{"formula": "NbAlPb2O6", "sg": "Fm-3m", "xc": "SevenNet-l3i5 (machine-learned potential)", "Voigt–Reuss–Hill shear modulus [GPa]": 78.25, "Hill Young's modulus EH [GPa]": 203.4, "elastic modulus C11 [GPa]": 253.2, "elastic modulus C12 [GPa]": 127.0, "elastic modulus C44 [GPa]": 90.38, "Poisson's ratio (Voigt–Reuss–Hill average)": 0.299}
{"formula": "AuMgCsSe2", "sg": "Cmme", "xc": "PBEsol", "Voigt–Reuss–Hill shear modulus [GPa]": 9.92, "Hill Young's modulus EH [GPa]": 25.83, "Poisson's ratio (Voigt–Reuss–Hill average)": 0.302, "polycrystalline P-wave velocity [km s⁻¹]": 2.436, "vt (polycrystal) [km s⁻¹]": 1.296}
{"formula": "Cu4Pt", "sg": "I4/m", "xc": "PET-OMat-S (machine-learned potential)", "Voigt–Reuss–Hill shear modulus [GPa]": 48.84, "Hill Young's modulus EH [GPa]": 133.1, "elastic modulus C11 [GPa]": 215.9, "elastic modulus C12 [GPa]": 127.6, "elastic modulus C13 [GPa]": 142.2, "elastic modulus C33 [GPa]": 198.5}
{"formula": "ordered GeS0.8Se0.2", "sg": "R-3m", "xc": "PET-OMAD-S (machine-learned potential)", "Voigt–Reuss–Hill shear modulus [GPa]": 36.47, "Hill Young's modulus EH [GPa]": 93.16, "elastic modulus C11 [GPa]": 117.3, "elastic modulus C12 [GPa]": 36.77, "elastic modulus C13 [GPa]": 55.78, "elastic modulus C33 [GPa]": 95.46}
{"formula": "ScAsO4 (scandium arsenate)", "sg": "Cmmm", "xc": "MACE-MPA-0 (machine-learned potential)", "Voigt–Reuss–Hill shear modulus [GPa]": 92.81, "Hill Young's modulus EH [GPa]": 235.3, "Poisson's ratio (Voigt–Reuss–Hill average)": 0.268, "polycrystalline P-wave velocity [km s⁻¹]": 7.962, "vt (polycrystal) [km s⁻¹]": 4.483, "θD^el [K]": 667.3}
{"formula": "TaV2N3", "sg": "R32", "xc": "PET-OMat-S (machine-learned potential)", "Voigt–Reuss–Hill shear modulus [GPa]": 227.8, "Hill Young's modulus EH [GPa]": 558.5, "elastic modulus C11 [GPa]": 631.2, "elastic modulus C12 [GPa]": 189.7, "elastic modulus C13 [GPa]": 154.5, "elastic modulus C33 [GPa]": 804.8}
{"formula": "BeLi2SnS4", "sg": "I-4", "xc": "PET-OMat-S (machine-learned potential)", "Voigt–Reuss–Hill shear modulus [GPa]": 21.07, "Hill Young's modulus EH [GPa]": 54.32, "elastic modulus C11 [GPa]": 63.62, "elastic modulus C12 [GPa]": 26.55, "elastic modulus C13 [GPa]": 36.93, "elastic modulus C33 [GPa]": 59.21}
{"formula": "Ti2Hf2CN", "sg": "Cmmm", "xc": "PET-OMAD-S (machine-learned potential)", "Voigt–Reuss–Hill shear modulus [GPa]": 123.8, "Hill Young's modulus EH [GPa]": 303.3, "Poisson's ratio (Voigt–Reuss–Hill average)": 0.226, "polycrystalline P-wave velocity [km s⁻¹]": 6.063, "vt (polycrystal) [km s⁻¹]": 3.610, "θD^el [K]": 494.2}
{"formula": "ordered Mg0.25Cd0.75Se", "sg": "P-43m", "xc": "r2SCAN", "Voigt–Reuss–Hill shear modulus [GPa]": 15.81, "Hill Young's modulus EH [GPa]": 43.03, "highest Γ-point phonon frequency of the simulation cell [cm^-1]": 276.6, "mixing energy relative to MgSe and CdSe in the F-43m structure [meV atom⁻¹]": 1.735, "Poisson's ratio (Voigt–Reuss–Hill average)": 0.361, "polycrystalline P-wave velocity [km s⁻¹]": 3.815}
{"formula": "BiCa2Sb2", "sg": "Immm", "xc": "MACE-MPA-0 (machine-learned potential)", "Voigt–Reuss–Hill shear modulus [GPa]": 17.94, "Hill Young's modulus EH [GPa]": 46.65, "Poisson's ratio (Voigt–Reuss–Hill average)": 0.300, "polycrystalline P-wave velocity [km s⁻¹]": 3.326, "vt (polycrystal) [km s⁻¹]": 1.777, "θD^el [K]": 187.8}
{"formula": "AlCaAgTe3", "sg": "P1", "xc": "SevenNet-l3i5 (machine-learned potential)", "remark": "doubtful", "Voigt–Reuss–Hill shear modulus [GPa]": 11.11, "Hill Young's modulus EH [GPa]": 30.31, "highest Γ-point phonon frequency of the simulation cell [cm^-1]": 305.5, "Poisson's ratio (Voigt–Reuss–Hill average)": 0.364, "polycrystalline P-wave velocity [km s⁻¹]": 3.282, "vt (polycrystal) [km s⁻¹]": 1.515}
{"formula": "Sc2Lu2S4Br3Cl", "sg": "Fmm2", "xc": "PET-OMAD-S+D3(BJ) (machine-learned potential)", "Voigt–Reuss–Hill shear modulus [GPa]": 18.68, "Hill Young's modulus EH [GPa]": 46.50, "highest Γ-point phonon frequency of the simulation cell [cm^-1]": 331.5, "mixing energy relative to LuScS2Br2 and LuScS2Cl2 in the Pmm2 structure [meV atom⁻¹]": 1.254, "Poisson's ratio (Voigt–Reuss–Hill average)": 0.245}